{"formula": "monoclinic Na₂LaSbTe₄", "sg": "P2/m, #10", "xc": "HSE06", "formation energy [eV per atom]": -1.0}
{"formula": "orthorhombic CaPtAl₃", "sg": "Fmm2, #42", "xc": "PET-OMAD-S (machine-learned potential)", "volume [Å³ per atom]": 19}
{"formula": "Ca3Cu2O4Br2", "sg": "I4/mmm", "case": "sheet, 1 layer", "xc": "r2SCAN+D3(BJ)", "density of states within about 0.2 eV of the Fermi level [states/eV per atom]": 0.139}
{"formula": "monoclinic MoAs₂(110) surface", "sg": "C2/m, #12", "case": "d_slab = 12.1 Å", "xc": "HSE06", "density of states within about 0.2 eV of the Fermi level [states/eV per atom]": 0.370}
{"formula": "tetragonal Pd₂AuZn₃", "sg": "P4/mmm, #123", "xc": "PET-OMat-S (machine-learned potential)", "formation energy [eV per atom]": -0.5}
{"formula": "chalcopyrite AgAlS₂", "sg": "I4̄2d, #122", "xc": "rSCAN", "formation energy [eV per atom]": -0.9}
{"formula": "YZrP2", "sg": "R-3m", "xc": "PBEsol", "remark": "without LO-TO splitting", "highest zone-center phonon frequency [cm⁻¹]": 345}
{"formula": "tetragonal ZrPS", "sg": "P4/nmm, #129", "xc": "LDA", "density of states within about 0.2 eV of the Fermi level [states/eV per atom]": 0.329}
{"formula": "Ti2Ru3Sb2", "sg": "R3m", "case": "Bi substituting for Sb (11-fold site), 1 in 14", "xc": "r2SCAN+rVV10", "substitution energy [eV]": 1.1}
{"formula": "monoclinic In₂Ga₂AlN₅(100) surface", "sg": "C2, #5", "case": "d_slab = 7.4 Å", "xc": "PBEsol", "surface energy [J/m²]": 2.4}
{"formula": "LiCoSO4F", "sg": "P-1", "case": "Fe substituting for Co (site 1 of 2), 1 in 4", "xc": "PBEsol+DMFT", "largest lasting moment of a d shell in the paramagnet [μB]": 3.879, "largest instantaneous moment of a d shell [μB]": 3.894}
{"formula": "triclinic BiAs₂S₄", "sg": "P1, #1", "case": "point defect Ge_As (site 4 of 4), 1 out of 8", "xc": "r2SCAN", "lattice constant a [Å]": 7.242, "lattice constant b [Å]": 7.315, "lattice constant c [Å]": 8.085, "change in volume per atom [%]": -0.703}
{"formula": "orthorhombic MgPtPdAg", "sg": "Pmmm, #47", "case": "neutral point defect Pd_Pt, supercell of 32 atoms", "xc": "HISS", "density of states within about 0.4 eV of the Fermi level [states/eV per atom]": 0.251}
{"formula": "orthorhombic TiTe(110) surface", "sg": "Pnma, #62", "case": "d_slab = 9.7 Å", "xc": "HISS+SOC", "remark": "doubtful", "computed smallest direct gap [eV]": 0.521}
{"formula": "tetragonal Ca₂LaIn₉", "sg": "P4/mmm, #123", "case": "point defect Zn_In (site 4 of 4), 1 out of 18", "xc": "r2SCAN+SOC", "density of states within about 0.4 eV of the Fermi level [states/eV per atom]": 0.460}
{"formula": "trigonal ZrNb₂WN₄(112̄0) surface", "sg": "P3m1, #156", "case": "d_slab = 5.9 Å", "xc": "PET-OMAD-S (machine-learned potential)", "surface energy [J/m²]": 2.2}